Task: estimate the rSCAN result for HfNbC2 [R-3m] (+3% biaxial strain in the (11-20) plane) (remark: doubtful: the average over energy may be far from the value at the Fermi level itself, and can even change the other way).
Answer: density of states within about 0.2 eV of the Fermi level 0.329 states/eV per atom

Task: estimate the PBEsol result for AlNbTi<sub>2</sub>C<sub>2</sub> [P3m1].
Answer: bulk modulus 178 GPa

Q: What does MACE-MPA-0 (machine-learned potential) give for Ba<sub>4</sub>O<sub>3</sub> [P-43m] (+1.2% equibiaxial strain in (111))?
A: The lowest optical phonon at the zone centre (negative if imaginary) is 67.76 cm⁻¹.

Task: estimate the PBEsol result for MgHg7SSe7 [P3m1].
Answer: shear modulus (Hill average) 13.95 GPa, Young's modulus (Hill average) 38.38 GPa, elastic constant C11 71.42 GPa, elastic constant C12 45.44 GPa, elastic constant C13 36.67 GPa and elastic constant C33 81.31 GPa

Q: What does HSE06 give for V<sub>3</sub>WC<sub>4</sub> [Pmm2]?
A: The theoretical band gap is 0.0 eV.

Q: What does PET-OMat-S+D3(BJ) (machine-learned potential) give for Cd<sub>2</sub>SeTe [I-42d]?
A: The volume is 32 Å³/atom.

Task: estimate the PBEsol result for strontium tungstate (SrWO<sub>4</sub>) [P2/c].
Answer: transverse speed of sound in a polycrystal 2.420 km/s and elastic Debye temperature 335.2 K

Q: What does HISS give for AlRu<sub>2</sub>Nb [Fm-3m] (+1.5% strain applied along the [111] axis)?
A: The lowest optical phonon at the zone centre (negative if imaginary) is 213.1 cm⁻¹.